Crystal	Symmetry	Theory	Result
BiCsKS₂	No. 7	r2SCAN+rVV10	K_0 12 GPa
BaH2	Fm-3m	r2SCAN	net spin moment 0.0 μB per atom